DFT results

We ran r²SCAN+rVV10 on CdGeIn$_2$N$_4$ (space group Pmn2$_1$) and found that its shear modulus is 63 GPa and its Young's modulus is 167 GPa. When Ag$_5$CuHg$_2$Pd$_8$ (space group I4/mmm) is calculated with DFT-r2SCAN, the shear modulus is 39 GPa and the Young's modulus is 108 GPa. We ran DFT-r2SCAN on IrMg$_2$O$_4$ (space group Imma) and found that its shear modulus is 63 GPa and its Young's modulus is 167 GPa. When Al$_3$Co$_3$La (space group P4/nmm) is calculated with DFT-r2SCAN, the shear modulus is 50 GPa and the Young's modulus is 120 GPa. We ran r²SCAN+U+rVV10 on Cr$_4$Fe$_2$O$_{15}$ (space group C2) and found that its shear modulus is 18 GPa and its Young's modulus is 44 GPa. When MgO$_3$S$_2$ (space group Pnma) is calculated with DFT-r2SCAN, the shear modulus is 33 GPa and the Young's modulus is 81 GPa. We ran DFT-r2SCAN on Bi$_2$Pd$_5$ (space group C2/m) and found that its shear modulus is 29 GPa and its Young's modulus is 80 GPa. When fresnoite-type O$_8$Rb$_2$V$_3$ is calculated with DFT-r2SCAN, the shear modulus is 22 GPa and the Young's modulus is 56 GPa. When Cd5Sn3Ge2N10 (space group I-4) is calculated with DFT-r2SCAN, the shear modulus is 58 GPa and the Young's modulus is 153 GPa. When C$_7$Hf$_3$W$_4$ (space group P6$_3$/mmc) is calculated with DFT-r2SCAN, the shear modulus is 232 GPa and the Young's modulus is 565 GPa. When NbPdTa$_{10}$ (space group P4/mmm) is calculated with DFT-PBEsol, the shear modulus is 71 GPa and the Young's modulus is 192 GPa. We ran DFT-r2SCAN on As$_2$CsIr$_2$ (space group I4/mmm) and found that its shear modulus is 41 GPa and its Young's modulus is 99 GPa. When β-OPb is calculated with DFT-r2SCAN, the shear modulus is 11 GPa and the Young's modulus is 28 GPa. When C$_3$Ta$_2$Zr (space group P6$_3$/mmc) is calculated with DFT-r2SCAN, the shear modulus is 204 GPa and the Young's modulus is 497 GPa. When HgSe$_4$Y$_2$ (space group Fd$\bar{3}$m) is calculated with r²SCAN+rVV10, the shear modulus is 17 GPa and the Young's modulus is 47 GPa. We ran DFT-r2SCAN on Co$_2$Ge$_2$Sm (space group I4/mmm) and found that its shear modulus is 73 GPa and its Young's modulus is 182 GPa. When As$_3$H$_5$Mn$_4$O$_{11}$ (space group P$\bar{1}$) is calculated with r²SCAN+U+rVV10, the shear modulus is 18 GPa and the Young's modulus is 47 GPa. We ran DFT-r2SCAN on O$_2$Se (space group Ama2) and found that its shear modulus is 13 GPa and its Young's modulus is 33 GPa. When YBiAl2O6 (space group P21/m) is calculated with DFT-r2SCAN, the shear modulus is 114 GPa and the Young's modulus is 288 GPa. We ran r²SCAN+rVV10 on Al$_2$As$_2$Ca$_3$Se$_2$ (space group R$\bar{3}$m) and found that its shear modulus is 41 GPa and its Young's modulus is 100 GPa. When KDyP$_2$O$_7$·2H$_2$O (space group P2$_1$/c) is calculated with DFT-r2SCAN, the shear modulus is 20 GPa and the Young's modulus is 52 GPa. When GeScTe$_3$ (space group R$\bar{3}$) is calculated with r²SCAN+D4, the shear modulus is 16 GPa and the Young's modulus is 39 GPa. We ran DFT-r2SCAN on NiPt4 (space group C2/m) and found that its shear modulus is 82 GPa and its Young's modulus is 222 GPa. When GaGeTi (space group P4/nmm) is calculated with DFT-r2SCAN, the shear modulus is 64 GPa and the Young's modulus is 159 GPa. We ran DFT-PBEsol on TeTi (space group P$\bar{6}$m2) and found that its shear modulus is 66 GPa and its Young's modulus is 163 GPa. When MnO$_{14}$TiV$_4$ (space group R$\bar{3}$) is calculated with r²SCAN+U, the shear modulus is 38 GPa and the Young's modulus is 80 GPa. When Cs$_2$O$_7$Sc$_4$ (space group P2$_1$/c) is calculated with r²SCAN+rVV10, the shear modulus is 36 GPa and the Young's modulus is 96 GPa. When monoclinic perovskite BiO$_3$Sc is calculated with DFT-r2SCAN, the shear modulus is 62 GPa and the Young's modulus is 153 GPa. When InNi$_2$SbZr$_2$ (space group P$\bar{4}$m2) is calculated with DFT (LDA), the shear modulus is 80 GPa and the Young's modulus is 203 GPa. When Al$_2$CsN$_3$Sc$_8$Te$_2$ (space group P4/mmm) is calculated with DFT-r2SCAN, the shear modulus is 44 GPa and the Young's modulus is 105 GPa. When SbTi (space group P2$_1$3) is calculated with DFT-r2SCAN, the shear modulus is 58 GPa and the Young's modulus is 148 GPa. When InLaS$_2$ (space group P6$_3$/mmc) is calculated with r²SCAN+rVV10, the shear modulus is 18 GPa and the Young's modulus is 47 GPa.